DFT results

[r2SCAN] MgCaSb (space group I4/mmm): formation energy per atom = -0.86 eV/atom
[rSCAN] VKBr6 (space group F-43m): formation energy per atom = -1.17 eV/atom